Relaxed structures from a DFT study of interstitial O near the interface of SiO2 on Si(001) (model 2)

They can include metastable forms and reference structures, such as a clean host or a free molecule. Learned potentials proposed many of the starting structures, and made any amorphous part.

A periodic cell (H6O85Si167), relaxed in r2SCAN:
258
Lattice="12.1738 0 0 0 12.1738 0 0.0833 -0.0539 29.9199" pbc="T T T"
H 12.087 8.169 0.04
Si 9.039 6.94 0.194
Si 7.009 10.742 0.527
O 7.818 7.918 0.648
Si 4.084 5.234 0.652
Si 0.909 0.403 0.808
O 8.571 5.558 0.898
O 3.824 6.782 1.043
H 3.503 1.22 1.095
Si 10.039 3 1.076
Si 11.131 7.742 1.076
O 2.02 11.416 1.127
Si 4.888 1.748 1.203
Si 12.176 4.09 1.21
Si 10.886 11.632 1.246
Si 7.28 8.834 1.919
O 2.957 9.09 1.864
Si 6.121 0.043 2.2
Si 8.702 4.58 2.207
Si 1.105 2.325 2.289
Si 4.709 3.745 2.356
Si 3.507 7.639 2.397
Si 10.958 9.639 2.446
Si 2.484 10.553 2.437
Si 9.89 1.138 2.462
Si 12.024 6.061 2.452
Si 6.71 4.264 3.517
Si 5.553 7.993 3.488
Si 7.901 0.653 3.624
Si 8.989 9.183 3.595
Si 4.325 11.486 3.602
Si 2.93 2.994 3.668
Si 1.765 6.669 3.693
Si 10.233 5.453 3.797
Si 0.603 10.198 3.803
Si 11.613 1.797 3.858
Si 6.093 6.119 4.876
Si 3.649 1.153 4.965
Si 7.276 2.47 4.976
Si 2.359 4.828 5.035
Si 9.586 7.346 5.012
Si 4.908 9.703 5.005
Si 8.458 10.98 5.004
Si 10.927 3.644 5.13
Si 12.18 12.076 5.095
Si 1.194 8.42 5.162
Si 5.459 1.825 6.344
Si 4.258 5.471 6.291
Si 1.851 0.52 6.375
Si 9.076 3.026 6.413
Si 7.814 6.699 6.387
Si 11.442 7.889 6.389
Si 3.081 9.083 6.403
Si 6.673 10.351 6.396
Si 10.303 11.52 6.389
Si 0.572 4.255 6.451
Si 6.068 0.006 7.731
Si 9.698 1.175 7.74
Si 1.175 2.346 7.698
Si 4.839 3.658 7.707
Si 8.447 4.866 7.746
Si 3.656 7.253 7.742
Si 12.057 6.084 7.753
Si 7.251 8.523 7.763
Si 10.917 9.715 7.776
Si 2.465 10.914 7.774
Si 2.985 2.973 9.02
Si 1.74 6.723 9.031
Si 7.892 0.575 9.106
Si 11.537 1.753 9.096
Si 6.648 4.245 9.13
Si 10.264 5.453 9.135
Si 5.445 7.911 9.141
Si 9.088 9.111 9.123
Si 0.61 10.315 9.116
Si 4.274 11.581 9.127
Si 2.105 4.76 10.239
Si 10.804 3.552 10.428
Si 3.635 1.222 10.493
Si 7.237 2.375 10.462
Si 6.184 6.131 10.489
Si 9.752 7.323 10.491
Si 1.243 8.516 10.506
Si 4.877 9.766 10.492
Si 8.521 10.945 10.489
Si 12.179 12.126 10.501
O 3.219 5.092 11.363
Si 0.423 4.194 11.738
Si 9.041 2.936 11.824
Si 1.842 0.565 11.868
Si 5.458 1.81 11.881
Si 7.971 6.749 11.883
Si 11.567 7.943 11.852
Si 3.072 9.179 11.872
Si 6.702 10.375 11.852
Si 10.359 11.502 11.87
Si 4.581 5.585 12.079
Si 1.258 2.464 13.107
Si 8.532 4.826 13.12
Si 12.153 6.066 13.108
Si 9.724 1.138 13.216
Si 7.388 8.625 13.241
Si 5.043 3.651 13.299
Si 3.793 7.432 13.256
Si 11.003 9.728 13.321
Si 2.446 10.949 13.341
Si 6.045 12.141 13.27
Si 11.627 1.804 14.447
Si 1.849 6.734 14.361
Si 3.107 3.072 14.479
Si 10.315 5.435 14.475
Si 7.891 0.524 14.612
Si 6.846 4.258 14.64
Si 5.596 8.036 14.609
Si 9.174 9.176 14.72
Si 0.625 10.349 14.761
Si 4.281 11.515 14.755
Si 2.573 4.994 15.698
Si 11.008 3.603 15.786
Si 3.682 1.309 15.944
Si 7.464 2.42 15.927
Si 6.403 6.226 15.867
Si 9.443 7.122 15.887
Si 12.185 0.148 16.012
Si 1.189 8.346 15.957
Si 4.896 9.628 16.184
Si 8.524 10.996 16.172
O 7.92 6.675 16.486
Si 0.642 4.496 16.958
Si 4.246 6.052 17.044
Si 11.526 7.301 17.134
Si 5.576 1.992 17.213
Si 9.419 2.598 17.223
Si 10.152 0.273 17.26
Si 1.825 0.922 17.341
Si 3.234 8.241 17.301
O 12.155 5.865 17.612
Si 6.793 9.997 17.586
O 5.321 3.358 18.06
H 2.2 11.966 18.23
O 5.967 0.868 18.311
Si 1.478 3.004 18.517
O 11.366 8.112 18.527
O 9.211 3.392 18.671
Si 4.277 4.413 18.705
O 2.991 8.529 18.907
O 2.904 3.611 19.055
Si 6.038 11.621 19.064
O 9.898 10.166 19.202
O 8.861 7.834 19.417
Si 7.313 8.4 19.368
Si 10.507 11.651 19.417
O 6.271 7.141 19.506
Si 10.261 8.644 19.556
O 4.552 11.314 19.648
O 0.477 2.91 19.792
O 12.077 11.661 19.874
O 4.907 4.936 20.1
Si 8.94 3.23 20.264
O 7.063 11.732 20.319
O 7.918 2.004 20.495
Si 2.939 8.318 20.514
H 7.116 9.204 20.596
O 9.666 0.089 20.663
Si 5.398 6.37 20.656
O 2.346 0.016 20.807
Si 8.144 0.502 21.049
O 10.333 2.897 21.01
O 8.268 4.52 20.983
O 4.081 7.26 20.995
O 1.446 7.881 20.955
O 10.985 8.655 20.99
Si 3.663 11.248 20.991
Si 11.922 2.742 21.216
O 3.231 9.72 21.245
Si 0.771 12.088 21.186
Si 12.201 7.89 21.735
O 0.187 1.296 21.783
O 11.709 6.354 21.805
O 6.329 6.01 21.941
O 4.561 11.706 22.244
O 0.182 3.842 22.299
Si 7.353 4.797 22.308
O 0.673 10.957 22.31
H 7.984 0.408 22.501
O 6.593 3.421 22.739
Si 12.025 5.272 22.949
O 0.121 8.609 23.194
O 8.254 5.222 23.591
Si 12.226 10.188 23.569
O 4.96 1.583 23.743
O 1.156 5.801 23.72
Si 4.595 0.015 23.779
O 10.713 10.734 23.781
O 10.827 5.27 24.015
Si 6.117 2.642 24.081
O 3.136 11.921 24.43
Si 9.434 4.773 24.613
O 5.707 11.414 24.642
O 9.55 3.159 24.721
O 7.33 1.84 24.81
O 8.201 10.631 24.756
O 5.595 6.356 24.942
O 6.306 8.883 24.941
O 0.96 10.482 24.885
O 3.238 5.194 25.003
Si 9.723 11.082 25.014
O 5.505 3.744 25.082
O 9.663 0.523 25.226
Si 1.657 5.396 25.186
Si 6.723 10.391 25.344
Si 8.83 1.9 25.43
Si 4.745 5.093 25.491
Si 2.384 10.974 25.496
O 0.972 3.969 25.592
Si 6.041 7.601 25.869
O 3.314 9.705 25.876
O 9.211 5.441 26.074
O 1.293 6.607 26.202
O 10.299 10.161 26.21
O 2.903 2.453 26.57
O 7.382 7.239 26.695
O 0.443 1.546 26.8
Si 1.363 2.905 26.758
O 4.858 7.905 26.929
O 2.144 11.745 26.894
O 8.752 2.22 27.01
O 6.677 10.528 26.977
O 4.727 5.161 27.108
H 3.611 2.661 27.19
Si 8.274 6.019 27.26
Si 3.73 8.994 27.281
O 12.017 8.495 27.487
Si 1.093 7.426 27.587
Si 11.119 9.863 27.559
Si 0.887 0.225 27.663
O 7.299 4.813 27.755
O 11.989 11.204 27.84
O 2.425 8.295 27.928
O 5.426 2.917 28.071
O 1.101 3.692 28.13
Si 5.764 4.509 28.146
O 5.502 0.293 28.245
O 4.413 10.055 28.311
Si 5.829 10.866 28.346
O 9.263 0.139 28.48
Si 8.862 1.709 28.523
O 9.142 6.594 28.506
O 0.915 6.278 28.736
O 9.99 9.773 28.746
Si 5.853 1.67 29.03
O 1.245 0.745 29.16
O 7.446 1.816 29.293
Si 1.292 4.779 29.289
O 9.869 2.635 29.383
O 5.476 5.123 29.605
Si 9.376 11.08 29.568
O 2.868 4.694 29.727

A periodic cell (H6O85Si167), relaxed in r2SCAN:
258
Lattice="12.1738 0 0 0 12.1738 0 0.0833 -0.0539 29.9199" pbc="T T T"
H 12.122 8.193 0.047
Si 9.061 6.975 0.2
Si 7.016 10.779 0.522
O 7.844 7.974 0.621
Si 4.1 5.274 0.657
Si 0.927 0.436 0.802
O 8.584 5.621 0.949
O 3.849 6.827 1.037
H 3.522 1.263 1.103
Si 10.05 3.033 1.084
Si 11.156 7.779 1.081
O 2.04 11.448 1.113
Si 4.905 1.802 1.196
Si 0.015 4.119 1.21
Si 10.898 11.678 1.243
Si 7.294 8.867 1.905
O 2.983 9.129 1.874
Si 6.15 0.104 2.182
Si 8.725 4.611 2.231
Si 1.127 2.358 2.291
Si 4.729 3.791 2.363
Si 3.531 7.675 2.398
Si 10.978 9.686 2.442
Si 2.51 10.599 2.43
Si 9.916 1.179 2.482
Si 12.042 6.089 2.455
Si 6.729 4.292 3.535
Si 5.581 8.013 3.488
Si 7.919 0.689 3.629
Si 9.002 9.222 3.578
Si 4.359 11.551 3.57
Si 2.949 3.034 3.673
Si 1.786 6.701 3.689
Si 10.269 5.471 3.82
Si 0.625 10.263 3.795
Si 11.644 1.839 3.874
Si 6.108 6.136 4.904
Si 4.958 9.776 4.949
Si 3.674 1.193 4.966
Si 7.3 2.498 4.994
Si 2.379 4.865 5.045
Si 9.586 7.383 4.988
Si 8.48 11.012 5.003
Si 1.207 8.47 5.128
Si 0.046 12.131 5.124
Si 10.979 3.676 5.174
Si 4.26 5.501 6.323
Si 11.434 7.961 6.341
Si 3.11 9.201 6.298
Si 1.888 0.607 6.414
Si 5.477 1.85 6.356
Si 9.108 3.051 6.428
Si 7.845 6.713 6.399
Si 6.699 10.368 6.395
Si 10.322 11.569 6.389
Si 0.623 4.314 6.507
Si 3.686 7.41 7.626
Si 6.093 0.014 7.736
Si 4.859 3.66 7.749
Si 12.048 6.188 7.715
Si 9.73 1.209 7.763
Si 1.256 2.425 7.799
Si 8.495 4.882 7.772
Si 7.261 8.529 7.77
Si 10.913 9.757 7.763
Si 2.479 10.952 7.756
Si 1.735 7.016 8.866
Si 7.921 0.572 9.114
Si 11.578 1.793 9.12
Si 6.689 4.224 9.132
Si 5.444 7.877 9.127
Si 9.099 9.118 9.119
Si 0.598 10.386 9.09
Si 4.318 11.486 9.117
Si 3.124 2.848 9.172
Si 10.324 5.482 9.152
O 2.264 5.652 9.553
Si 12.184 -0.02 10.514
Si 3.713 1.054 10.534
Si 7.294 2.367 10.477
Si 10.956 3.608 10.466
Si 6.077 6.054 10.483
Si 9.713 7.316 10.493
Si 1.191 8.608 10.496
Si 4.885 9.695 10.5
Si 8.525 10.932 10.495
Si 2.559 4.53 10.677
Si 9.13 2.944 11.816
Si 7.899 6.705 11.85
Si 11.544 7.915 11.849
Si 1.864 0.505 11.898
Si 5.509 1.739 11.895
Si 0.589 4.157 11.874
Si 4.337 5.39 11.924
Si 3.046 9.143 11.865
Si 6.704 10.332 11.854
Si 10.367 11.479 11.875
Si 8.505 4.802 13.099
Si 12.136 6.043 13.136
Si 9.72 1.109 13.219
Si 1.254 2.355 13.203
Si 3.685 7.289 13.153
Si 7.354 8.566 13.233
Si 4.955 3.577 13.257
Si 10.983 9.69 13.332
Si 6.051 12.081 13.289
Si 2.435 10.886 13.372
Si 1.804 6.701 14.399
Si 11.598 1.728 14.493
Si 3.095 2.986 14.543
Si 10.278 5.4 14.472
Si 5.517 7.925 14.522
Si 7.886 0.483 14.617
Si 6.784 4.222 14.576
Si 9.142 9.132 14.717
Si 0.6 10.298 14.788
Si 4.273 11.462 14.768
Si 2.547 4.943 15.709
Si 10.977 3.564 15.785
Si 6.358 6.17 15.833
Si 7.425 2.401 15.888
Si 9.408 7.08 15.887
Si 3.676 1.232 16.001
Si 1.159 8.305 15.996
Si 12.15 0.085 16.057
Si 4.865 9.532 16.133
Si 8.499 10.95 16.177
O 7.871 6.632 16.452
Si 0.613 4.442 16.965
Si 4.224 5.998 17.048
Si 5.58 1.952 17.224
Si 9.373 2.564 17.212
Si 11.488 7.246 17.154
Si 10.107 0.236 17.283
Si 3.213 8.191 17.308
Si 1.798 0.857 17.374
O 12.123 5.809 17.621
Si 6.754 9.926 17.56
O 5.317 3.297 18.103
O 6.059 0.821 18.28
H 2.158 11.9 18.266
Si 1.456 2.953 18.525
O 11.332 8.041 18.557
O 9.158 3.341 18.667
Si 4.263 4.364 18.715
O 3.002 8.51 18.911
O 2.887 3.563 19.049
Si 6.034 11.576 19.04
O 9.896 10.131 19.195
O 8.83 7.811 19.448
Si 7.276 8.356 19.363
Si 10.482 11.621 19.438
O 6.245 7.087 19.492
Si 10.237 8.611 19.575
O 4.533 11.356 19.625
O 0.465 2.883 19.808
O 12.055 11.646 19.887
O 4.863 4.905 20.117
Si 8.909 3.182 20.264
O 7.066 11.661 20.293
O 7.896 1.953 20.517
Si 2.943 8.317 20.521
H 7.045 9.163 20.584
O 9.645 0.034 20.699
Si 5.373 6.339 20.658
O 2.328 0.01 20.806
O 10.311 2.857 20.996
O 8.248 4.482 20.977
O 4.07 7.246 21.008
O 1.443 7.91 20.966
O 10.967 8.646 21.006
Si 3.66 11.262 20.978
Si 8.115 0.444 21.057
Si 11.897 2.718 21.225
O 3.262 9.724 21.232
Si 0.756 12.073 21.195
Si 12.196 7.89 21.742
O 0.168 1.276 21.802
O 11.72 6.348 21.795
O 6.315 5.987 21.936
O 4.559 11.737 22.226
O 0.142 3.826 22.306
Si 7.348 4.782 22.306
O 0.676 10.935 22.313
H 7.92 0.341 22.505
O 6.596 3.41 22.754
Si 12.021 5.268 22.946
O 0.107 8.599 23.208
O 8.258 5.232 23.575
Si 12.224 10.18 23.579
O 1.162 5.79 23.705
Si 4.59 0.023 23.769
O 4.954 1.59 23.763
O 10.716 10.741 23.789
O 10.828 5.292 24.018
Si 6.113 2.646 24.1
O 3.131 11.918 24.413
Si 9.432 4.789 24.607
O 5.704 11.412 24.622
O 9.545 3.174 24.707
O 7.327 1.847 24.835
O 8.204 10.655 24.758
O 6.325 8.895 24.947
O 0.962 10.476 24.891
O 3.247 5.231 25
O 5.619 6.369 24.952
Si 9.726 11.1 25.018
O 5.502 3.759 25.089
O 9.671 0.543 25.224
Si 1.663 5.417 25.179
Si 6.726 10.408 25.341
Si 8.836 1.918 25.432
Si 4.752 5.115 25.493
Si 2.386 10.979 25.492
O 0.984 3.993 25.6
Si 6.058 7.617 25.88
O 3.325 9.717 25.876
O 9.207 5.456 26.069
O 1.291 6.638 26.183
O 10.297 10.183 26.22
O 2.92 2.468 26.552
O 7.396 7.262 26.715
O 0.458 1.569 26.796
Si 1.384 2.924 26.758
O 4.871 7.924 26.934
O 2.152 11.761 26.884
O 8.78 2.252 27.01
O 6.672 10.56 26.972
O 4.727 5.187 27.11
H 3.633 2.673 27.168
Si 8.285 6.033 27.267
Si 3.739 9.01 27.282
O 12.023 8.518 27.487
Si 1.097 7.446 27.577
Si 11.127 9.887 27.564
Si 0.9 0.247 27.659
O 7.303 4.83 27.755
O 11.999 11.229 27.838
O 2.432 8.309 27.923
O 5.426 2.942 28.058
O 1.139 3.704 28.137
Si 5.767 4.533 28.144
O 5.491 0.319 28.245
O 4.417 10.074 28.312
Si 5.828 10.894 28.344
O 9.272 0.166 28.474
Si 8.872 1.736 28.522
O 9.161 6.59 28.517
O 0.918 6.292 28.718
O 10.006 9.802 28.758
Si 5.854 1.7 29.02
O 1.261 0.772 29.152
O 7.449 1.839 29.276
Si 1.306 4.802 29.288
O 9.872 2.658 29.395
O 5.487 5.147 29.604
Si 9.385 11.113 29.569
O 2.878 4.736 29.742

A periodic cell (H6O85Si167, charge +1, net moment 1 μB), relaxed in r2SCAN:
258
Lattice="12.1738 0 0 0 12.1738 0 0.0833 -0.0539 29.9199" pbc="T T T"
H 0.008 8.191 0.066
Si 9.112 6.96 0.183
Si 7.044 10.761 0.515
O 7.905 7.957 0.636
Si 4.132 5.255 0.655
Si 0.949 0.41 0.813
O 8.64 5.594 0.917
O 3.88 6.806 1.047
H 3.551 1.236 1.101
Si 10.114 3.007 1.065
Si 11.205 7.758 1.081
O 2.046 11.416 1.149
Si 4.929 1.787 1.188
Si 0.069 4.096 1.205
Si 10.923 11.648 1.257
Si 7.353 8.856 1.907
O 3.006 9.103 1.898
Si 6.182 0.09 2.168
Si 8.786 4.583 2.194
Si 1.162 2.335 2.299
Si 4.753 3.768 2.365
Si 3.571 7.652 2.405
Si 9.946 1.16 2.48
Si 12.089 6.064 2.453
Si 11.02 9.653 2.46
Si 2.534 10.569 2.457
Si 6.798 4.244 3.474
Si 5.641 8.004 3.466
Si 7.95 0.667 3.624
Si 9.057 9.184 3.618
Si 4.397 11.542 3.562
Si 2.976 3.015 3.69
Si 1.823 6.672 3.703
Si 10.307 5.448 3.81
Si 0.654 10.209 3.846
Si 11.672 1.816 3.877
Si 6.236 6.109 4.801
Si 5.02 9.769 4.924
Si 3.695 1.163 4.975
Si 7.321 2.475 4.983
Si 9.687 7.342 5.037
Si 8.522 10.998 5.006
Si 2.426 4.854 5.069
Si 0.065 12.1 5.132
Si 11.002 3.657 5.167
Si 1.27 8.412 5.184
Si 4.428 5.459 6.186
Si 3.204 9.18 6.291
Si 1.908 0.562 6.425
Si 5.493 1.836 6.355
Si 9.12 3.03 6.422
Si 7.889 6.698 6.388
Si 6.738 10.376 6.393
Si 10.354 11.54 6.41
Si 0.629 4.287 6.517
Si 11.529 7.871 6.46
Si 3.982 7.357 7.487
Si 6.095 0.008 7.739
Si 4.85 3.666 7.708
Si 7.337 8.541 7.745
Si 9.73 1.185 7.765
Si 1.232 2.388 7.779
Si 8.425 4.84 7.759
Si 10.958 9.72 7.785
Si 2.504 10.899 7.767
Si 11.969 6.023 7.871
O 2.608 6.881 8.198
Si 7.913 0.577 9.119
Si 11.567 1.766 9.127
Si 3.03 3.05 9.121
Si 6.629 4.227 9.13
Si 5.538 7.941 9.119
Si 9.132 9.12 9.132
Si 0.637 10.309 9.118
Si 4.291 11.575 9.125
Si 10.177 5.408 9.192
Si 1.502 6.593 9.344
Si 3.644 1.204 10.49
Si 7.257 2.376 10.472
Si 10.898 3.567 10.487
Si 6.057 6.085 10.471
Si 9.672 7.298 10.512
Si 4.843 9.739 10.49
Si 8.506 10.93 10.498
Si 12.181 12.11 10.509
Si 2.357 4.799 10.56
Si 1.13 8.533 10.596
Si 9.073 2.939 11.837
Si 4.223 5.478 11.828
Si 1.837 0.555 11.879
Si 5.455 1.783 11.877
Si 0.522 4.193 11.866
Si 7.849 6.72 11.87
Si 11.458 7.934 11.917
Si 3.01 9.169 11.88
Si 6.665 10.357 11.85
Si 10.344 11.487 11.878
Si 8.465 4.814 13.104
Si 9.678 1.11 13.224
Si 1.203 2.392 13.184
Si 4.875 3.653 13.179
Si 12.073 6.052 13.166
Si 3.652 7.319 13.166
Si 7.311 8.588 13.241
Si 6.003 12.114 13.272
Si 10.921 9.717 13.367
Si 2.401 10.932 13.358
Si 1.753 6.731 14.401
Si 11.555 1.757 14.486
Si 3.049 3.026 14.512
Si 6.701 4.26 14.544
Si 10.221 5.415 14.494
Si 5.476 7.955 14.532
Si 7.838 0.502 14.615
Si 9.084 9.162 14.74
Si 0.565 10.336 14.783
Si 4.239 11.492 14.76
Si 2.519 4.972 15.701
Si 10.937 3.582 15.789
Si 6.317 6.194 15.836
Si 7.376 2.436 15.858
Si 9.361 7.103 15.9
Si 3.641 1.271 15.972
Si 1.122 8.341 15.997
Si 12.108 0.117 16.053
Si 4.827 9.566 16.135
Si 8.442 10.975 16.19
O 7.827 6.643 16.46
Si 0.577 4.467 16.958
Si 4.183 6.026 17.048
Si 5.543 1.98 17.21
Si 9.322 2.587 17.207
Si 11.45 7.277 17.155
Si 10.063 0.256 17.286
Si 3.18 8.222 17.308
Si 1.768 0.892 17.354
O 12.094 5.838 17.603
Si 6.712 9.943 17.569
O 5.286 3.325 18.087
H 2.148 11.941 18.245
O 6.023 0.841 18.253
Si 1.43 2.977 18.52
O 11.302 8.065 18.558
O 9.11 3.365 18.656
Si 4.236 4.387 18.716
O 2.987 8.536 18.909
O 2.859 3.585 19.041
Si 5.997 11.604 19.033
O 9.865 10.148 19.2
O 8.802 7.828 19.446
Si 7.249 8.372 19.373
Si 10.451 11.637 19.445
O 6.221 7.103 19.499
Si 10.209 8.628 19.584
O 4.498 11.39 19.614
O 0.434 2.889 19.791
O 12.025 11.658 19.88
O 4.838 4.926 20.113
Si 8.878 3.204 20.259
O 7.037 11.688 20.277
O 7.866 1.973 20.509
Si 2.925 8.34 20.521
H 7.021 9.186 20.588
O 9.614 0.054 20.701
Si 5.351 6.354 20.668
O 2.3 0.031 20.795
O 1.422 7.934 20.948
O 10.286 2.877 20.977
O 8.222 4.504 20.971
O 4.047 7.264 21.008
O 10.943 8.652 21.012
Si 3.634 11.288 20.976
Si 8.082 0.467 21.054
Si 11.87 2.728 21.214
O 3.247 9.747 21.229
Si 0.73 12.085 21.19
Si 12.183 7.901 21.739
O 0.133 1.285 21.791
O 11.725 6.355 21.792
O 6.291 5.995 21.943
O 4.542 11.762 22.215
O 0.131 3.833 22.289
Si 7.334 4.796 22.312
O 0.666 10.945 22.307
H 7.879 0.359 22.5
O 6.593 3.42 22.763
Si 12.026 5.273 22.941
O 0.108 8.605 23.204
O 8.259 5.244 23.57
Si 12.229 10.185 23.578
O 1.173 5.775 23.701
Si 4.592 0.027 23.765
O 4.959 1.592 23.77
O 10.723 10.743 23.791
O 10.832 5.295 24.011
Si 6.119 2.647 24.109
O 3.138 11.918 24.417
Si 9.436 4.793 24.597
O 5.712 11.403 24.6
O 9.545 3.177 24.701
O 7.334 1.844 24.837
O 8.214 10.654 24.755
O 6.335 8.888 24.937
O 0.973 10.474 24.887
O 3.257 5.224 25.015
O 5.632 6.361 24.959
Si 9.735 11.1 25.021
O 5.512 3.753 25.107
O 9.68 0.543 25.223
Si 1.671 5.401 25.177
Si 6.733 10.403 25.326
Si 8.845 1.918 25.428
Si 4.763 5.111 25.506
Si 2.398 10.972 25.491
O 0.996 3.974 25.596
Si 6.073 7.615 25.877
O 3.338 9.71 25.869
O 9.221 5.461 26.059
O 1.292 6.62 26.182
O 10.307 10.184 26.225
O 2.937 2.441 26.541
O 7.412 7.268 26.715
O 0.474 1.553 26.811
Si 1.404 2.905 26.751
O 4.889 7.922 26.935
O 2.167 11.743 26.891
O 8.796 2.242 27.011
O 6.679 10.553 26.959
H 3.655 2.66 27.144
O 4.747 5.184 27.124
Si 8.307 6.04 27.259
Si 3.752 9.004 27.276
O 12.035 8.504 27.489
Si 1.111 7.434 27.572
Si 11.143 9.874 27.561
Si 0.919 0.229 27.667
O 7.332 4.837 27.759
O 2.445 8.299 27.916
O 12.016 11.212 27.85
O 5.468 2.935 28.056
O 1.175 3.69 28.132
Si 5.799 4.528 28.145
O 5.525 0.311 28.253
O 4.428 10.07 28.31
Si 5.843 10.882 28.333
O 9.304 0.151 28.482
Si 8.904 1.723 28.518
O 9.196 6.6 28.5
O 0.944 6.281 28.721
O 10.026 9.782 28.762
Si 5.893 1.695 29.017
O 1.287 0.742 29.166
O 7.487 1.831 29.287
Si 1.345 4.79 29.277
O 9.922 2.635 29.383
O 5.525 5.127 29.615
Si 9.411 11.094 29.568
O 2.914 4.724 29.735
